When hafnon (HfSiO4) (+1% biaxial (001) strain at constant perpendicular cell length) is calculated with PBEsol, the E(ε) − E(0) is 2.993 meV/atom and the average in-plane stress (tensile positive) is 4.696 GPa.
We ran CHGNet 0.3.0 (machine-learned potential) on cubic magnesium zinc cobalt sulfide (MgZnCo4S8) (space group F-43m) (-2% biaxial strain parallel to (111)) and found that its E(ε) − E(0) is 4.597 meV/atom and its average in-plane stress (tensile positive) is -2.152 GPa.